Relaxed structures from a DFT study of the reaction Si-H* + Ti(NMe2)4 → Si-Ti(NMe2)3* + HNMe2 (ligand exchange on a hydrogen-ended surface) on Si(111), with one H on each top Si atom

They can include metastable forms, forms that only their symmetry keeps from distorting, and reference structures, such as a clean host or a free molecule. Many lattices were held, and may come from another functional. Learned potentials proposed many of the starting structures, and made any amorphous part.

A slab (8 C, 42 H, 4 N, 54 Si and 1 Ti atoms), relaxed in r2SCAN+rVV10 with the first 27 atoms held:
109
Lattice="11.531 0 0 -5.7655 9.9861 0 0 0 30" pbc="T T F"
H 1.922 1.11 6
H 5.765 1.11 6
H 9.609 1.11 6
H 0 4.438 6
H 3.844 4.438 6
H 7.687 4.438 6
H -1.922 7.767 6
H 1.922 7.767 6
H 5.766 7.767 6
Si 1.922 1.11 7.496
Si 5.765 1.11 7.496
Si 9.609 1.11 7.496
Si 0 4.438 7.496
Si 3.844 4.438 7.496
Si 7.687 4.438 7.496
Si -1.922 7.767 7.496
Si 1.922 7.767 7.496
Si 5.766 7.767 7.496
Si 0 0 8.28
Si 3.844 0 8.28
Si 7.687 0 8.28
Si -1.922 3.329 8.28
Si 1.922 3.329 8.28
Si 5.766 3.329 8.28
Si -3.844 6.657 8.28
Si 0 6.657 8.28
Si 3.844 6.657 8.28
Si 7.689 0 10.627
Si 1.922 3.325 10.629
Si 5.764 3.329 10.629
Si 9.608 3.326 10.629
Si -3.843 6.654 10.629
Si 0.005 6.653 10.624
Si 3.848 6.656 10.629
Si -1.923 9.984 10.627
Si 5.764 9.985 10.626
Si 0 2.216 11.415
Si 3.844 2.217 11.416
Si 7.684 2.219 11.415
Si -1.917 5.546 11.41
Si 1.928 5.545 11.412
Si 5.769 5.546 11.424
Si -3.846 8.874 11.409
Si 0.003 8.872 11.4
Si 3.845 8.875 11.414
Si 0.003 8.869 13.744
Si -0.003 2.213 13.767
Si 3.844 2.215 13.767
Si 7.681 2.221 13.766
Si -1.914 5.547 13.758
Si 1.929 5.543 13.761
Si 5.773 5.545 13.78
Si -3.845 8.875 13.758
Si 3.843 8.875 13.765
Si 1.922 1.105 14.525
Si 5.763 1.093 14.516
Si 9.599 1.109 14.52
Si 0.006 4.433 14.517
Si 3.848 4.434 14.532
Si 7.704 4.439 14.532
Si -1.919 7.769 14.509
Si 1.921 7.762 14.52
Si 5.767 7.769 14.53
H 5.751 1.044 16.008
H 1.93 1.095 16.02
H 9.578 1.119 16.013
H 0.012 4.431 16.01
H 3.83 4.437 16.028
H 7.754 4.444 16.026
H -1.915 7.792 16.003
H 1.912 7.767 16.017
H 5.771 7.781 16.026
H 6.049 3.28 17.07
H -0.162 1.774 17.37
H -2.06 5.48 17.427
H 6.282 5.645 17.66
H -0.448 6.093 17.838
H 6.906 2.057 18.02
H 9.335 0.386 18.138
C 6.367 3.006 18.091
H 0.137 3.304 18.222
C -1.489 6.018 18.195
H -1.89 7.043 18.249
C -0.234 2.284 18.345
H 5.447 2.837 18.675
N 7.196 4.029 18.678
C 6.538 5.318 18.683
N 9.943 2.296 18.844
H 0.446 1.753 19.034
C 9.426 0.963 19.072
H 7.183 6.081 19.13
H 5.596 5.292 19.256
H 8.432 1.005 19.535
Ti 8.904 3.756 19.526
N -1.577 5.344 19.471
H 10.078 0.389 19.751
H 0.195 6.134 20.301
C -0.881 6.049 20.52
H -1.266 7.075 20.643
N 8.584 3.375 21.371
H 6.67 4.224 21.475
H -0.998 5.525 21.471
H -1.094 2.416 21.594
C 7.389 3.706 22.113
C 9.557 2.682 22.187
H 6.899 2.804 22.517
H 9.141 1.756 22.616
H -1.637 3.305 23.031
H 7.618 4.359 22.971

A slab (8 C, 42 H, 4 N, 54 Si and 1 Ti atoms), relaxed in r2SCAN+rVV10 with the first 27 atoms held:
109
Lattice="11.531 0 0 -5.7655 9.9861 0 0 0 30" pbc="T T F"
H 1.922 1.11 6
H 5.765 1.11 6
H 9.609 1.11 6
H 0 4.438 6
H 3.844 4.438 6
H 7.687 4.438 6
H -1.922 7.767 6
H 1.922 7.767 6
H 5.766 7.767 6
Si 1.922 1.11 7.496
Si 5.765 1.11 7.496
Si 9.609 1.11 7.496
Si 0 4.438 7.496
Si 3.844 4.438 7.496
Si 7.687 4.438 7.496
Si -1.922 7.767 7.496
Si 1.922 7.767 7.496
Si 5.766 7.767 7.496
Si 0 0 8.28
Si 3.844 0 8.28
Si 7.687 0 8.28
Si -1.922 3.329 8.28
Si 1.922 3.329 8.28
Si 5.766 3.329 8.28
Si -3.844 6.657 8.28
Si 0 6.657 8.28
Si 3.844 6.657 8.28
Si -0.001 0.001 10.625
Si 3.842 0.001 10.625
Si 7.692 0 10.625
Si 1.92 3.331 10.625
Si 5.768 3.328 10.63
Si 9.606 3.331 10.632
Si -3.842 6.656 10.631
Si 0 6.653 10.626
Si 3.85 6.654 10.629
Si 0 2.22 11.409
Si 3.84 2.222 11.405
Si 7.688 2.215 11.422
Si -1.921 5.549 11.427
Si 1.925 5.549 11.412
Si 5.771 5.544 11.426
Si -3.846 8.877 11.409
Si 0.004 8.875 11.392
Si 3.847 8.873 11.411
Si 0.005 8.876 13.731
Si -0.001 2.222 13.756
Si 3.835 2.223 13.751
Si 7.685 2.211 13.777
Si 5.775 5.54 13.783
Si -1.922 5.551 13.784
Si 1.925 5.551 13.761
Si -3.847 8.881 13.757
Si 3.849 8.871 13.76
Si 1.918 1.113 14.521
Si 5.747 1.099 14.502
Si 9.618 1.102 14.519
Si 0.007 4.438 14.523
Si 3.843 4.437 14.527
Si -1.915 7.787 14.505
Si 1.92 7.771 14.518
Si 5.77 7.765 14.53
Si 7.696 4.424 14.551
H 1.923 1.113 16.018
H 5.688 1.059 15.992
H 9.65 1.09 16.012
H 0.03 4.427 16.017
H 3.827 4.43 16.023
H 7.716 4.391 16.046
H 1.906 7.78 16.014
H 5.768 7.781 16.026
H -1.892 7.859 15.994
H -3.498 6.55 17.13
H 7.557 1.265 17.198
H 5.881 3.254 17.371
H -0.968 6.247 17.384
H -1.236 2.953 17.698
C -3.541 6.395 18.221
C 7.643 1.354 18.293
H -0.462 1.522 18.4
H 0.389 3.085 18.388
H 7.008 5.966 18.447
C -0.596 2.609 18.524
C 6.067 3.154 18.455
C -1.172 6.113 18.459
H 8.642 1.016 18.58
H 6.91 0.655 18.729
N 7.41 2.707 18.744
N -2.478 5.539 18.692
H -3.496 7.392 18.691
H 5.317 2.447 18.847
H 5.87 4.127 18.917
H -0.39 5.473 18.874
H -1.082 7.109 18.927
Ti 8.7 3.866 19.577
N -1.189 2.943 19.802
H -0.236 1.444 20.94
C -0.395 2.534 20.932
H 0.601 3.006 20.918
N 8.008 4.31 21.304
H -2.592 6.187 21.397
H 6.901 2.54 21.514
H -0.895 2.815 21.861
C 8.279 5.553 21.993
C 7.11 3.463 22.06
H 7.351 6.114 22.194
H 6.151 3.969 22.26
H 7.54 3.193 23.038
H -2.769 5.375 22.967

A slab (8 C, 42 H, 4 N, 54 Si and 1 Ti atoms), relaxed in r2SCAN+rVV10 with the first 27 atoms held:
109
Lattice="11.531 0 0 -5.7655 9.9861 0 0 0 30" pbc="T T F"
H 1.922 1.11 6
H 5.765 1.11 6
H 9.609 1.11 6
H 0 4.438 6
H 3.844 4.438 6
H 7.687 4.438 6
H -1.922 7.767 6
H 1.922 7.767 6
H 5.766 7.767 6
Si 1.922 1.11 7.496
Si 5.765 1.11 7.496
Si 9.609 1.11 7.496
Si 0 4.438 7.496
Si 3.844 4.438 7.496
Si 7.687 4.438 7.496
Si -1.922 7.767 7.496
Si 1.922 7.767 7.496
Si 5.766 7.767 7.496
Si 0 0 8.28
Si 3.844 0 8.28
Si 7.687 0 8.28
Si -1.922 3.329 8.28
Si 1.922 3.329 8.28
Si 5.766 3.329 8.28
Si -3.844 6.657 8.28
Si 0 6.657 8.28
Si 3.844 6.657 8.28
Si 0.002 0.001 10.627
Si 3.844 0 10.628
Si 7.686 0 10.623
Si -1.921 3.329 10.629
Si 1.923 3.328 10.628
Si 5.768 3.329 10.63
Si -3.843 6.658 10.629
Si 0.002 6.655 10.627
Si 3.844 6.653 10.626
Si 0.002 2.219 11.414
Si 3.846 2.218 11.414
Si 7.69 2.215 11.415
Si -1.92 5.549 11.415
Si 1.924 5.546 11.416
Si 5.766 5.549 11.418
Si -3.842 8.876 11.416
Si 0.002 8.875 11.409
Si 3.843 8.874 11.396
Si 3.842 8.872 13.738
Si 0.003 2.218 13.764
Si 3.847 2.219 13.764
Si 7.692 2.213 13.767
Si -1.919 5.549 13.766
Si 1.924 5.545 13.768
Si 5.768 5.551 13.771
Si -3.841 8.878 13.768
Si 0.003 8.875 13.757
Si 1.925 1.111 14.528
Si 5.767 1.105 14.524
Si 9.617 1.095 14.513
Si 0 4.436 14.528
Si 3.848 4.437 14.529
Si 7.691 4.434 14.516
Si -1.915 7.77 14.526
Si 1.926 7.768 14.519
Si 5.76 7.777 14.518
H 1.925 1.112 16.024
H 5.756 1.092 16.02
H 9.634 1.056 16.006
H -0.003 4.439 16.024
H 3.846 4.43 16.025
H 7.693 4.425 16.006
H -1.892 7.787 16.02
H 1.936 7.778 16.015
H 5.727 7.819 16.01
H 7.921 2.453 17.012
H 7.546 6.399 16.952
H 5.203 5.991 17.731
H -1.262 2.705 17.865
C -3.691 6.528 18.006
C 7.589 2.381 18.06
H 6.585 2.822 18.114
H -2.662 6.157 18.104
H -3.674 7.615 18.203
H 7.494 1.306 18.295
C 5.574 6.227 18.744
C 9.846 2.547 18.871
N 6.951 5.834 18.908
H 5.442 7.313 18.886
N 8.496 3.048 18.965
H 9.89 1.463 19.071
H 4.94 5.706 19.465
H -1.038 3.055 19.591
Ti 7.753 4.479 19.999
H 6.245 1.776 20.426
H -2.333 7.254 20.36
N -2.398 5.278 21.048
H -0.793 6.65 21.007
H 4.728 2.428 21.082
N 6.373 3.752 21.105
C -1.888 6.624 21.132
C 5.824 2.422 21.199
H 9.231 3.407 22.006
H -0.774 4.307 21.999
C -1.867 4.412 22.082
C 5.876 4.631 22.144
H 4.783 4.755 22.076
H 6.327 5.626 22.057
H -2.111 7.08 22.111
H 6.041 1.963 22.178
H -2.087 4.795 23.092
H 6.101 4.246 23.152

A slab (8 C, 42 H, 4 N, 54 Si and 1 Ti atoms), relaxed in r2SCAN+rVV10 with the first 27 atoms held:
109
Lattice="11.531 0 0 -5.7655 9.9861 0 0 0 30" pbc="T T F"
H 1.922 1.11 6
H 5.766 1.11 6
H 9.609 1.11 6
H 0 4.438 6
H 3.844 4.438 6
H 7.687 4.438 6
H -1.922 7.767 6
H 1.922 7.767 6
H 5.766 7.767 6
Si 1.922 1.11 7.496
Si 5.766 1.11 7.496
Si 9.609 1.11 7.496
Si 0 4.438 7.496
Si 3.844 4.438 7.496
Si 7.687 4.438 7.496
Si -1.922 7.767 7.496
Si 1.922 7.767 7.496
Si 5.766 7.767 7.496
Si 0 0 8.28
Si 3.844 0 8.28
Si 7.687 0 8.28
Si -1.922 3.329 8.28
Si 1.922 3.329 8.28
Si 5.766 3.329 8.28
Si -3.844 6.658 8.28
Si 0 6.658 8.28
Si 3.844 6.658 8.28
Si 0.003 0.007 10.624
Si -1.921 3.326 10.629
Si 1.921 3.325 10.63
Si 5.765 3.329 10.63
Si -3.844 6.657 10.629
Si 0.002 6.656 10.628
Si 3.85 6.651 10.623
Si -1.92 9.984 10.63
Si 1.914 9.984 10.623
Si -0.001 2.221 11.431
Si 3.844 2.217 11.418
Si 7.686 2.215 11.409
Si -1.921 5.546 11.409
Si 1.927 5.546 11.407
Si 5.771 5.546 11.428
Si -3.845 8.878 11.412
Si -0.001 8.872 11.426
Si 3.845 8.876 11.376
Si 3.846 8.875 13.708
Si -0.003 2.226 13.791
Si 3.845 2.217 13.771
Si 7.687 2.211 13.756
Si -1.921 5.545 13.756
Si 1.932 5.546 13.754
Si 5.778 5.546 13.786
Si -3.846 8.881 13.761
Si -0.001 8.867 13.784
Si 1.923 1.11 14.536
Si 5.768 1.105 14.531
Si 9.602 1.087 14.509
Si 3.849 4.438 14.532
Si 7.704 4.423 14.531
Si 0.007 4.458 14.531
Si -1.934 7.758 14.526
Si 1.947 7.767 14.503
Si 5.754 7.782 14.508
H 9.568 1.01 15.999
H 1.932 1.099 16.033
H 5.775 1.117 16.028
H 3.833 4.437 16.029
H 7.743 4.391 16.024
H 0.009 4.526 16.023
H -1.969 7.726 16.019
H 2.027 7.775 15.994
H 5.698 7.848 15.998
H -0.761 2.697 17.143
H 6.399 5.816 17.206
H -0.063 8.286 17.155
H -3.876 7.052 17.38
H 9.11 3.091 17.636
H 0.562 6.733 17.733
C 7.004 6.373 17.94
C -1.398 2.97 18.001
C 0.064 7.654 18.048
H -2.206 9.129 18.089
H 1.128 3.962 18.226
H 6.299 6.982 18.533
N -0.939 4.181 18.63
H 10.157 2.11 18.695
H 6.416 3.871 18.718
N -1.205 7.357 18.666
H 0.737 8.197 18.732
N 7.781 5.48 18.763
C -1.958 8.548 18.994
C 0.436 4.085 19.075
Ti -1.912 5.691 19.274
C 6.947 4.511 19.442
H -2.904 8.291 19.486
H 0.733 4.989 19.62
H -1.4 9.216 19.671
H 0.586 3.227 19.751
H 7.549 3.859 20.083
H 6.185 4.993 20.075
H -1.721 3.47 21.189
N -1.763 5.571 21.192
H -1.73 7.639 21.568
C -1.746 4.307 21.893
C -1.73 6.688 22.107
H -0.862 4.221 22.547
H 8.897 4.182 22.536
H -0.826 6.666 22.739
H -2.598 6.686 22.788

A slab (6 C, 35 H, 3 N, 54 Si and 1 Ti atoms), relaxed in r2SCAN+rVV10 with the first 27 atoms held:
99
Lattice="11.531 0 0 -5.7655 9.9861 0 0 0 30" pbc="T T F"
H 1.922 1.11 6
H 5.765 1.11 6
H 9.609 1.11 6
H 0 4.438 6
H 3.844 4.438 6
H 7.687 4.438 6
H -1.922 7.767 6
H 1.922 7.767 6
H 5.766 7.767 6
Si 1.922 1.11 7.496
Si 5.765 1.11 7.496
Si 9.609 1.11 7.496
Si 0 4.438 7.496
Si 3.844 4.438 7.496
Si 7.687 4.438 7.496
Si -1.922 7.767 7.496
Si 1.922 7.767 7.496
Si 5.766 7.767 7.496
Si 0 0 8.28
Si 3.844 0 8.28
Si 7.687 0 8.28
Si -1.922 3.329 8.28
Si 1.922 3.329 8.28
Si 5.766 3.329 8.28
Si -3.844 6.657 8.28
Si 0 6.657 8.28
Si 3.844 6.657 8.28
Si 7.683 0.014 10.631
Si 1.922 3.332 10.617
Si 5.775 3.337 10.635
Si 9.596 3.33 10.635
Si -0.012 6.644 10.631
Si 7.691 6.645 10.635
Si 3.861 6.653 10.631
Si -1.918 9.984 10.617
Si 5.763 9.984 10.618
Si -0.001 2.219 11.384
Si 3.845 2.22 11.383
Si 1.929 5.553 11.392
Si -3.842 8.874 11.384
Si 0.003 8.867 11.392
Si 3.837 8.878 11.393
Si 7.682 2.227 11.462
Si -1.928 5.537 11.462
Si 5.778 5.546 11.462
Si 0.006 2.217 13.721
Si 3.839 2.216 13.721
Si 1.939 5.548 13.734
Si -3.842 8.88 13.721
Si -0.006 8.861 13.734
Si 3.839 8.89 13.735
Si 7.676 2.277 13.838
Si -1.968 5.507 13.836
Si 5.824 5.525 13.837
Si 1.923 1.107 14.487
Si 5.745 1.092 14.485
Si 9.617 1.122 14.497
Si 0.024 4.429 14.486
Si 3.853 4.426 14.498
Si -1.933 7.763 14.497
Si 1.925 7.767 14.498
Si 5.765 7.789 14.485
Si 7.69 4.436 14.817
H 5.607 1.027 15.973
H 1.926 1.106 15.986
H 9.73 1.096 15.988
H 0.144 4.346 15.974
H 3.774 4.346 15.99
H 1.925 7.767 15.999
H -1.963 7.866 15.99
H 5.78 7.936 15.974
H 8.091 0.945 17.294
H 6.719 2.047 17.33
H 4.445 5.841 17.331
H -1.003 6.525 17.339
H -1.273 4.785 17.375
H 6.082 6.487 17.365
Ti 7.687 4.436 17.543
C 7.6 1.722 17.896
C -1.443 5.713 17.934
C 5.369 5.871 17.924
N 5.904 4.542 18.149
N 8.485 2.841 18.153
N -2.86 5.922 18.16
H 10.279 1.748 18.29
H 4.059 3.538 18.295
H -2.784 8.019 18.316
H 7.25 1.262 18.833
C 9.669 2.449 18.879
C 4.983 3.697 18.871
H -0.89 5.643 18.883
H 5.15 6.383 18.874
C -3.126 7.142 18.884
H 5.427 2.725 19.086
H -1.249 3.316 19.127
H 7.34 7.254 19.085
H 9.398 1.941 19.817
H 4.699 4.163 19.827
H -2.594 7.145 19.848

A slab (6 C, 35 H, 3 N, 54 Si and 1 Ti atoms), relaxed in r2SCAN+rVV10 with the first 27 atoms held:
99
Lattice="11.531 0 0 -5.7655 9.9861 0 0 0 30" pbc="T T F"
H 1.922 1.11 6
H 5.765 1.11 6
H 9.609 1.11 6
H 0 4.438 6
H 3.844 4.438 6
H 7.687 4.438 6
H -1.922 7.767 6
H 1.922 7.767 6
H 5.766 7.767 6
Si 1.922 1.11 7.496
Si 5.765 1.11 7.496
Si 9.609 1.11 7.496
Si 0 4.438 7.496
Si 3.844 4.438 7.496
Si 7.687 4.438 7.496
Si -1.922 7.767 7.496
Si 1.922 7.767 7.496
Si 5.766 7.767 7.496
Si 0 0 8.28
Si 3.844 0 8.28
Si 7.687 0 8.28
Si -1.922 3.329 8.28
Si 1.922 3.329 8.28
Si 5.766 3.329 8.28
Si -3.844 6.657 8.28
Si 0 6.657 8.28
Si 3.844 6.657 8.28
Si 7.684 0.015 10.631
Si 1.922 3.332 10.617
Si 5.775 3.338 10.634
Si 9.597 3.331 10.635
Si -0.011 6.645 10.631
Si 7.692 6.645 10.636
Si 3.861 6.653 10.631
Si -1.918 9.985 10.617
Si 5.763 9.985 10.618
Si -0.001 2.219 11.385
Si 3.846 2.221 11.383
Si 1.93 5.554 11.392
Si -3.842 8.875 11.383
Si 0.003 8.868 11.392
Si 3.837 8.878 11.394
Si 7.683 2.228 11.461
Si -1.926 5.537 11.463
Si 5.779 5.546 11.462
Si 0.005 2.217 13.723
Si 3.84 2.217 13.72
Si 1.94 5.549 13.733
Si -3.843 8.882 13.72
Si -0.006 8.863 13.733
Si 3.838 8.89 13.736
Si 7.677 2.278 13.836
Si -1.967 5.508 13.839
Si 5.825 5.526 13.837
Si 1.924 1.109 14.488
Si 5.746 1.095 14.484
Si 9.615 1.122 14.499
Si 0.027 4.429 14.487
Si 3.854 4.427 14.497
Si -1.934 7.766 14.496
Si 1.924 7.767 14.499
Si 5.765 7.79 14.487
Si 7.689 4.436 14.817
H 5.612 1.034 15.972
H 1.926 1.109 15.987
H 9.72 1.096 15.991
H 0.154 4.346 15.975
H 3.776 4.347 15.989
H 1.923 7.767 15.999
H -1.966 7.876 15.988
H 5.781 7.935 15.975
H -1.302 4.773 17.343
H 4.439 5.846 17.336
H -1.036 6.513 17.297
H 8.092 0.91 17.35
H 6.707 1.996 17.365
H 6.078 6.487 17.377
Ti 7.673 4.425 17.545
C 7.593 1.695 17.935
C -1.462 5.702 17.903
C 5.362 5.87 17.932
N 8.467 2.829 18.164
N 5.891 4.538 18.153
N -2.874 5.91 18.159
H 10.267 1.748 18.321
H 4.037 3.553 18.3
H -2.808 8.008 18.305
H -0.889 5.636 18.841
H 7.253 1.252 18.884
C 9.657 2.462 18.895
C 4.966 3.695 18.872
H 5.142 6.378 18.884
C -3.129 7.131 18.885
H 5.401 2.715 19.07
H -1.264 3.337 19.118
H 7.341 7.238 19.112
H 9.392 1.978 19.847
H 4.694 4.151 19.836
H -2.573 7.141 19.835

A slab (6 C, 35 H, 3 N, 54 Si and 1 Ti atoms), relaxed in r2SCAN+rVV10 with the first 27 atoms held:
99
Lattice="11.531 0 0 -5.7655 9.9861 0 0 0 30" pbc="T T F"
H 1.922 1.11 6
H 5.765 1.11 6
H 9.609 1.11 6
H 0 4.438 6
H 3.844 4.438 6
H 7.687 4.438 6
H -1.922 7.767 6
H 1.922 7.767 6
H 5.766 7.767 6
Si 1.922 1.11 7.496
Si 5.765 1.11 7.496
Si 9.609 1.11 7.496
Si 0 4.438 7.496
Si 3.844 4.438 7.496
Si 7.687 4.438 7.496
Si -1.922 7.767 7.496
Si 1.922 7.767 7.496
Si 5.766 7.767 7.496
Si 0 0 8.28
Si 3.844 0 8.28
Si 7.687 0 8.28
Si -1.922 3.329 8.28
Si 1.922 3.329 8.28
Si 5.766 3.329 8.28
Si -3.844 6.657 8.28
Si 0 6.657 8.28
Si 3.844 6.657 8.28
Si 0.004 0.002 10.627
Si 3.839 0.002 10.628
Si 7.692 0.018 10.623
Si -1.924 3.334 10.634
Si 1.922 3.322 10.628
Si 5.773 3.327 10.633
Si 3.857 6.643 10.623
Si -0.018 6.652 10.623
Si 7.683 6.651 10.634
Si -0.002 2.221 11.423
Si 3.848 2.219 11.422
Si 7.693 2.232 11.447
Si -1.936 5.544 11.446
Si 5.775 5.535 11.446
Si 1.917 5.552 11.371
Si -3.845 8.872 11.422
Si 0.009 8.879 11.371
Si 3.843 8.867 11.372
Si 1.909 5.554 13.702
Si 0.016 8.885 13.702
Si 3.847 8.86 13.704
Si -0.002 2.221 13.78
Si 3.85 2.219 13.78
Si 7.699 2.283 13.814
Si -1.981 5.524 13.811
Si 5.818 5.506 13.812
Si -3.843 8.872 13.779
Si 1.924 1.108 14.532
Si 5.792 1.101 14.5
Si 9.602 1.076 14.486
Si -0.004 4.461 14.497
Si 3.822 4.461 14.484
Si 5.751 7.749 14.499
Si -1.887 7.775 14.482
Si 1.924 7.765 14.475
Si 7.69 4.439 14.807
H 9.626 0.938 15.975
H 5.796 1.009 15.994
H 1.925 1.108 16.032
H 0.077 4.51 15.99
H 3.69 4.509 15.973
H 1.922 7.763 15.974
H 5.673 7.794 15.993
H -1.781 7.86 15.97
H -0.632 2.996 17.306
H 5.128 4.09 17.334
H -4.199 7.972 17.341
H 4.866 2.349 17.354
H 9.247 2.386 17.361
H -2.83 6.864 17.376
Ti 7.7 4.455 17.543
C -1.549 2.985 17.911
C 5.292 3.183 17.928
C -3.719 7.181 17.934
N -2.051 4.325 18.148
N 6.704 2.99 18.188
N 6.919 6.059 18.153
H -0.18 5.28 18.279
H 5.14 7.175 18.3
H 6.668 0.895 18.394
H -1.33 2.465 18.857
H 4.72 3.284 18.864
C -1.104 5.148 18.861
C 5.728 6.442 18.872
H -3.383 7.619 18.886
C 6.967 1.795 18.952
H 5.096 5.577 19.074
H -1.522 6.132 19.073
H 8.025 1.712 19.199
H -0.827 4.68 19.818
H 5.988 6.908 19.835
H 6.396 1.804 19.893

A slab (6 C, 35 H, 3 N, 54 Si and 1 Ti atoms), relaxed in r2SCAN+rVV10 with the first 27 atoms held:
99
Lattice="11.531 0 0 -5.7655 9.9861 0 0 0 30" pbc="T T F"
H 1.922 1.11 6
H 5.766 1.11 6
H 9.609 1.11 6
H 0 4.438 6
H 3.844 4.438 6
H 7.687 4.438 6
H -1.922 7.767 6
H 1.922 7.767 6
H 5.766 7.767 6
Si 1.922 1.11 7.496
Si 5.766 1.11 7.496
Si 9.609 1.11 7.496
Si 0 4.438 7.496
Si 3.844 4.438 7.496
Si 7.687 4.438 7.496
Si -1.922 7.767 7.496
Si 1.922 7.767 7.496
Si 5.766 7.767 7.496
Si 0 0 8.28
Si 3.844 0 8.28
Si 7.687 0 8.28
Si -1.922 3.329 8.28
Si 1.922 3.329 8.28
Si 5.766 3.329 8.28
Si -3.844 6.658 8.28
Si 0 6.658 8.28
Si 3.844 6.658 8.28
Si 7.692 0.015 10.631
Si 1.922 3.332 10.617
Si 5.779 3.331 10.635
Si 9.601 3.337 10.635
Si 3.856 6.646 10.631
Si 7.685 6.645 10.635
Si -0.015 6.653 10.631
Si -1.919 9.985 10.617
Si 5.763 9.984 10.617
Si 0 2.22 11.384
Si 3.846 2.219 11.384
Si 1.918 5.554 11.392
Si -3.843 8.875 11.384
Si 0.008 8.878 11.392
Si 3.842 8.869 11.393
Si 7.693 2.227 11.462
Si -1.931 5.546 11.461
Si 5.773 5.538 11.461
Si 0.007 2.214 13.722
Si 3.84 2.216 13.722
Si 1.911 5.548 13.734
Si -3.841 8.88 13.722
Si 0.009 8.887 13.735
Si 3.853 8.863 13.735
Si 7.698 2.277 13.836
Si -1.976 5.524 13.835
Si 5.815 5.508 13.835
Si 1.925 1.107 14.49
Si 5.76 1.119 14.496
Si 9.63 1.095 14.487
Si -0.003 4.425 14.494
Si 3.826 4.428 14.487
Si -1.917 7.787 14.487
Si 1.925 7.766 14.499
Si 5.782 7.765 14.496
Si 7.69 4.436 14.815
H 9.761 1.035 15.976
H 1.925 1.106 15.989
H 5.651 1.09 15.988
H 0.077 4.345 15.985
H 3.71 4.346 15.976
H 1.924 7.765 16
H -1.931 7.928 15.976
H 5.812 7.875 15.987
H 7.263 0.935 17.326
H -0.595 5.824 17.319
H 4.878 6.552 17.326
H 8.642 2.028 17.351
H 5.137 4.811 17.357
H -2.231 6.468 17.367
Ti 7.696 4.434 17.538
C 7.755 1.72 17.917
C 5.313 5.736 17.919
C -1.515 5.848 17.918
N 6.875 2.849 18.145
N -2.048 4.516 18.133
N 6.732 5.936 18.144
H -0.2 3.515 18.234
H 5.083 1.755 18.283
H 6.682 8.036 18.272
C -1.116 3.661 18.827
H 8.095 1.274 18.865
C 5.68 2.475 18.862
H 4.76 5.668 18.868
H -1.293 6.351 18.871
C 7.005 7.162 18.856
H 9.978 2.683 19.029
H 5.059 3.346 19.073
H -3.462 7.265 19.07
H 5.935 1.997 19.82
H -0.819 4.108 19.787
H 6.461 7.184 19.812

A slab (8 C, 42 H, 4 N, 54 Si and 1 Ti atoms), relaxed in r2SCAN+rVV10 with the first 27 atoms held:
109
Lattice="11.531 0 0 -5.7655 9.9861 0 0 0 30" pbc="T T F"
H 1.922 1.11 6
H 5.765 1.11 6
H 9.609 1.11 6
H 0 4.438 6
H 3.844 4.438 6
H 7.687 4.438 6
H -1.922 7.767 6
H 1.922 7.767 6
H 5.766 7.767 6
Si 1.922 1.11 7.496
Si 5.765 1.11 7.496
Si 9.609 1.11 7.496
Si 0 4.438 7.496
Si 3.844 4.438 7.496
Si 7.687 4.438 7.496
Si -1.922 7.767 7.496
Si 1.922 7.767 7.496
Si 5.766 7.767 7.496
Si 0 0 8.28
Si 3.844 0 8.28
Si 7.687 0 8.28
Si -1.922 3.329 8.28
Si 1.922 3.329 8.28
Si 5.766 3.329 8.28
Si -3.844 6.657 8.28
Si 0 6.657 8.28
Si 3.844 6.657 8.28
Si 0 -0.001 10.628
Si 1.923 3.328 10.627
Si 5.769 3.329 10.626
Si 9.608 3.328 10.628
Si 0.001 6.653 10.629
Si 3.844 6.659 10.629
Si 7.687 6.655 10.629
Si -1.918 9.981 10.622
Si 1.926 9.983 10.629
Si 0 2.219 11.41
Si 3.847 2.214 11.397
Si 7.689 2.216 11.414
Si -1.921 5.545 11.419
Si 1.924 5.547 11.416
Si 5.764 5.547 11.415
Si -3.84 8.876 11.407
Si 0.004 8.873 11.409
Si 3.848 8.875 11.426
Si 3.847 2.21 13.739
Si 0 2.22 13.759
Si 7.688 2.217 13.765
Si -1.922 5.544 13.772
Si 1.925 5.545 13.768
Si 5.762 5.547 13.766
Si -3.837 8.876 13.754
Si 0.006 8.873 13.757
Si 3.853 8.873 13.783
Si 1.926 1.111 14.506
Si 5.765 1.105 14.517
Si 9.613 1.112 14.529
Si 0.004 4.435 14.528
Si 3.843 4.418 14.513
Si 7.681 4.437 14.522
Si -1.916 7.767 14.519
Si 1.924 7.765 14.531
Si 5.785 7.765 14.531
H 1.934 1.134 15.999
H 5.751 1.105 16.014
H 9.617 1.128 16.026
H 0.015 4.43 16.025
H 3.831 4.36 16.004
H 7.658 4.443 16.016
H -1.912 7.776 16.013
H 1.898 7.77 16.027
H 5.845 7.767 16.024
H 4.089 6.583 16.967
H -2.162 5.218 17.431
H -4.009 8.81 17.445
H 4.282 8.981 17.423
C 4.326 6.384 18.026
H -2.45 9.48 17.962
H 4.849 5.423 18.065
H 1.821 0.419 18.217
H 7.365 3.784 18.161
C -3.515 9.39 18.237
H -1.924 6.763 18.273
C -2.273 5.736 18.399
C 4.484 8.725 18.478
H 3.361 6.272 18.55
N 5.129 7.437 18.595
N 7.892 5.717 18.865
H 5.109 9.515 18.904
H 3.512 8.741 19.001
C 7.409 4.372 19.093
H -1.597 5.23 19.11
H 6.402 4.384 19.527
Ti 6.805 7.165 19.508
N -3.695 8.761 19.526
H 8.061 3.824 19.794
H -2.008 9.608 20.47
C -3.097 9.508 20.604
H 2.256 0.543 20.666
N 6.389 6.765 21.329
H 4.433 7.515 21.333
H -3.256 5.898 21.645
H -3.281 9.008 21.557
C 5.14 7.026 22.007
C 7.348 6.104 22.188
H 4.675 6.096 22.374
H 6.957 5.147 22.571
H 5.287 7.679 22.882
H 7.599 6.724 23.064
